Simulation summary

1. BaAu4In6 (space group P-6m2), neutral Au-on-In antisite (11-fold site), 33-atom cell, from the pure elements: SOGGA (remark: doubtful: it includes the strain energy of another functional's geometry) defect formation energy 0.30 eV
2. Ge2SiN4 (space group I41/amd, No. 141), Ga atom occupying a Ge lattice site, 1 in every 8 substituted: DFT (LDA) (remark: doubtful: it includes the strain energy of another functional's geometry) substitution energy 1.07 eV
3. CsCuBr3 (space group I4/mmm), (100) surface, 14.6 Å film: DFT (r2SCAN) average nearest-neighbor distance 2.627 angstrom, vertical distance between the film's topmost and bottommost nuclei 14.46 angstrom, separation of the closest pair of atoms 2.292 angstrom
4. CdHgZnTe3(11-20) surface (space group P3m1, No. 156), 4.5 Å slab: DFT (r2SCAN) average nearest-neighbor distance 2.672 angstrom, vertical distance between the film's topmost and bottommost nuclei 2.967 angstrom, separation of the closest pair of atoms 2.572 angstrom
5. Y2Cu2GeSn (space group P3m1, No. 156): r2SCAN+SOC (remark: doubtful: it includes the strain energy of another functional's geometry) E_f -0.70 eV atom⁻¹
6. Fe3Ni3Pt8In2 (space group Fmm2, No. 42): r2SCAN+rVV10 (remark: doubtful: it includes the strain energy of another functional's geometry) alloy formation enthalpy from the Pmmm parent compounds Fe3Pt4In and Ni3Pt4In -48.28 meV per atom
7. CaBiO3 (space group P21/c), (010) surface, 12.0 Å film: hybrid DFT (HSE06) calculated E_gap 3.00 eV
8. PtAuAg2(110) surface (space group Pmm2, No. 25), 9.2 Å slab: mBEEF (remark: doubtful: it includes the strain energy of another functional's geometry) surface energy per unit area 0.85 J m-2
9. BaSrCaFeO6 (space group F-43m, No. 216), K atom occupying a Ca lattice site, 1 in every 4 substituted: DFT (r2SCAN) (remark: doubtful) substitution energy 5.25 eV
10. Sc3P (space group Pnma, No. 62), Mg atom occupying a Sc lattice site (3-fold site), 1 in every 24 substituted: PET-OMAD-S (machine-learned potential) substitution energy 0.71 eV
11. Cd4ZnSe2Te3(010) surface (space group Imm2, No. 44), 4.4 Å slab: sX-LDA electron affinity χ 3.77 eV
12. CuTe2Se2 (space group P-1), neutral Te vacancy, 30-atom cell, from the pure elements: hybrid DFT (HSE06) (remark: doubtful: it includes the strain energy of another functional's geometry) defect formation energy 0.05 eV
13. V2TaNb2C5 (space group C2/m, No. 12): DFT (r2SCAN) DOS within ~0.2 eV of E_F 0.339 states/eV per atom
14. SiC (space group R3m), sheet, 2 layers: rVV10 (remark: doubtful) electron affinity χ 2.80 eV; vs experiment: SiC (6H, P63mc): electron affinity = 3.45 eV
15. Sc3GeTe2(010) surface (space group C2/c, No. 15), 12.0 Å slab: PET-OMat-S (machine-learned potential) surface energy per unit area 1.19 J m-2
16. Cu3Ag6Pd3Sn4 (space group Cm, No. 8): r2SCAN+rVV10 DOS within ~0.4 eV of E_F 0.323 states/eV per atom
17. Na2CdGeO4 (space group I-4, No. 82), neutral Ge-on-Cd antisite defect, 40-atom simulation cell, with respect to the elemental phases: DFT-PBEsol defect formation energy 0.58 eV
18. Zr3GaO (space group Cmcm), (100) surface, 5.2 Å film: SevenNet-0 (machine-learned potential) surface energy per unit area 1.47 J m-2
19. Rh6SnSb (space group Fm-3m, No. 225), In atom occupying a Sn lattice site, 1 in every 4 substituted: r2SCAN+SOC (remark: doubtful: it includes the strain energy of another functional's geometry) substitution energy 0.42 eV
20. SrPd4Bi2, slab cut parallel to the (001) plane, about 11 Å thick, orientation given in the ordered crystal's axes, with antimony in place of the outermost bismuth: N12 DOS within ~0.2 eV of E_F 0.620 states/eV per atom
21. germanium-III(100) surface, H-terminated 11.9 Å slab: LAK (remark: doubtful: it includes the strain energy of another functional's geometry) surface energy referenced to the bulk and molecular H2 0.240 J m-2
22. Zr2FeSi2(010) surface (space group C2/m, No. 12), 5.8 Å slab: DFT-PBEsol electron work function 4.14 eV
23. Zr3Rh2PdIn3 (space group P-62m, No. 189): DFT (r2SCAN) mean atomic volume 19.0 Å3/atom
24. Sr2NiCu(11-20) surface (space group R3m, No. 160), 4.2 Å slab: BEEF-vdW DOS within ~0.2 eV of E_F 0.772 states/eV per atom